Calculated properties

Q: What does r2SCAN+SOC give for a neutral Ca vacancy (14-fold site) in CaPt3B (space group P-31m) (30-atom cell, from the pure elements) (remark: doubtful: it includes the strain energy of another functional's geometry)?
A: The E_f is 1.4 eV.